Within r2SCAN, a neutral Sn vacancy in ordered Sn₀.₁Si₀.₉ [I4̄, No. 82] (40-site supercell, μ_Sn at the Sn-rich limit) (remark: doubtful) is found to have a defect formation energy of 3.88 eV. Within PBEsol, a neutral Cu antisite on the Au site (11-fold site) in MnAu₅Cu [P4/mmm, No. 123] (28 atoms per supercell, pure elements as reference) is found to have a defect formation energy of 0.35 eV. A neutral P antisite on the In site (site 2 of 2) in In₄Ga₂P₃Sb₃ [C2, No. 5] (24 atoms per supercell, pure elements as reference) was studied in r2SCAN, where its defect formation energy equals 2.28 eV. A neutral Mg vacancy in Mg₂ScZn₉ [C2/m, No. 12] (36 atoms per supercell, pure elements as reference) was studied in PET-OMat-S (machine-learned potential), where its defect formation energy equals 1.15 eV. A neutral B vacancy in CaLaPt2Ni6B2 [P6/mmm] (36-atom cell, from the pure elements) was studied in HSE06 (remark: doubtful: it includes the strain energy of another functional's geometry), where its defect formation energy equals 2.34 eV. A neutral Si antisite on the C site (site 3 of 3) in Mo₄C₃Si [Pmm2, No. 25] (32 atoms per supercell, pure elements as reference) was studied in vdW-DF3-opt1 (remark: doubtful: it includes the strain energy of another functional's geometry), where its defect formation energy equals 0.42 eV. A neutral Ti antisite on the Mo site (site 4 of 4) in TiMo₇ [P4/mmm, No. 123] (32-site supercell, μ_Mo at the Mo-rich limit) was studied in r²SCAN+SOC (remark: doubtful: it includes the strain energy of another functional's geometry), where its defect formation energy equals 0.49 eV. A neutral O vacancy in BaCuO₂ (barium cuprate) [P3₁21, No. 152] (36 atoms per supercell, pure elements as reference) was studied in PBEsol, where its defect formation energy equals 1.92 eV.